DFT results

crystal & functional & remark & energy of formation when neutral, molybdenum-rich, taking gold from its fcc crystal [eV] & energy of formation when neutral, sulfur-rich, taking gold from its fcc crystal [eV] \\
\hline
substitutional Au on the Mo site in freestanding 2H-MoS$_2$ monolayer & HSE06 & a lower bound, as the guest's own compounds aren't counted; not checked against measurements & 7.59 & 4.67 \\